Computed values

| crystal | symmetry | system | functional | remark | activation energy for Li diffusion with 2% Li vacancies from MD with a universal potential [eV] |
|---|---|---|---|---|---|
| orthorhombic Li2SiS3 | Cmc21 | element: Li, temperature: 700, vacancies: 2 | PET-MAD, by classical dynamics | from a line fitted to a curved Arrhenius plot | 0.81 |